Calculated properties

HSE06 with spin-orbit coupling predicts that olivine-type CaYGaO4 in Pnma has a HSE06 direct–fundamental gap difference including SOC of 0.00 eV and an E_g(HSE06) − E_g(HSE06+SOC) of 0.02 eV.